Simulation summary

rutile TiO2 (P42/mnm) by r2SCAN => energy relative to the P21/c structure -26.47 meV/atom
rutile HfO2 (P42/mnm) by MACE-MPA-0+D3(BJ) (machine-learned potential) => energy relative to the P21/c structure 37.85 meV/atom
ZnGeN₂ (P3m1) by PBE+D3 (remark: doubtful: it includes the strain energy of another functional's geometry) => energy relative to the P21/c structure 125.6 meV/atom